r²SCAN predicts that Mg3Ga2O6 (space group R3m, no. 160) (-2.4% biaxial (0001) strain at constant perpendicular cell length) (remark: without LO-TO splitting) has a highest zone-center phonon of 743 cm-1. r²SCAN predicts that Ti6Zn2As (space group P-62m, no. 189) has a formation energy of -0.4 eV/atom. PET-OMat-S (machine-learned potential) gives MnPtNi2 (space group I-4m2, no. 119) a volume of 13 Å³/atom. GGA-PBEsol gives KTlPb2Br6 (space group R3, no. 146) an elastic Debye temperature of 98.63 K. HSE gives IrRu (space group Pm-3m, no. 221) (remark: doubtful) a formation energy of 0.5 eV/atom. r²SCAN+rVV10 predicts that Lu2MoO6 (space group I-42m, no. 121) has a volume of 13 Å³/atom. DFT-LDA gives SBr (space group Aea2, no. 41) (at 6 GPa) (remark: doubtful: it relaxed to a cell whose proportions differ from the given one's by over 8%; without LO-TO splitting) a highest zone-center phonon of 536 cm-1. HSE gives chalcopyrite zinc tin antimonide ((001) plane strained biaxially by +3.6%) a volume of 33 Å³/atom. r²SCAN predicts that Mg2CdTeO6 (space group R3, no. 146) has a volume of 11 Å³/atom. HSE gives rutile GeO2 (space group P42/mnm) (+2.25% shear strain between [001] and [110]) (remark: doubtful: two programs disagree under PBEsol) a calculated band gap of 3.8 eV. Experiment gives unstrained GeO2 (rutile, P42/mnm) a band gap of 4.68 eV. HSEsol gives Ga2B3P5 (space group Imm2, no. 44) a calculated smallest direct gap of 0.809 eV. GGA-PBEsol predicts that La2Cu2GeGa (space group P-6m2, no. 187) (remark: without LO-TO splitting) has a highest zone-center phonon of 210 cm-1. GGA-PBEsol predicts that Ti3TaNb2Mn3Ru3 (space group Cmm2) has a density of states within about 0.4 eV of the Fermi level of 0.373 states/eV per atom, a shear modulus (Hill average) of 103.5 GPa, a Young's modulus (Hill average) of 271.0 GPa, a highest zone-centre vibration of the computed cell of 341.8 cm⁻¹, an energy of mixing from TiNbMnRu and TiTaMnRu in the P4mm structure of 0.18 meV/atom and a Poisson's ratio (Hill average) of 0.309. GGA-PBEsol gives fcc calcium metal (space group Fm-3m, no. 225) (ε_[111] = +3%, uniaxial) a resistivity at 300 K of 10 μΩ cm. Experimentally, unstrained Ca (fcc, Fm-3m) has a resistivity of 3.43 μΩ cm (273 K). GGA-PBEsol gives MgCdSeTe (space group R3m) a formation energy of -0.7 eV/atom. GGA-PBEsol predicts that Bi2GaO4F (space group C2/m, no. 12) (remark: without LO-TO splitting) has a highest zone-center phonon of 519 cm-1. PET-OMAD-S (machine-learned potential) gives ordered Sc0.6In0.4N (space group I4/mmm, no. 139) a volume of 12 Å³/atom. rev-vdW-DF2 gives InAlS3 (space group R3m, no. 160) a volume of 22 Å³/atom. r²SCAN+rVV10 predicts that InB3P3As (space group P3m1, no. 156) (remark: doubtful: it includes the strain energy of another functional's geometry) has a formation energy of -0.1 eV/atom. HSE predicts that Ti2Pt3 (space group C2/m, no. 12) has a density of states within about 0.2 eV of the Fermi level of 0.617 states/eV per atom. GFN1-xTB (tight binding) predicts that Sn2GeSi (space group C2) has a bulk modulus of 68 GPa. HSE predicts that ZnCd3STe3 (space group R3m, no. 160) has a volume of 31 Å³/atom. PET-OMAD-S (machine-learned potential) predicts that CdCu (space group P4/mmm, no. 123) (remark: without LO-TO splitting) has a highest zone-center phonon of 168 cm-1. DFT-LDA predicts that Ga4AlAs2P3 (space group Imm2, no. 44) has a formation energy of -0.4 eV/atom.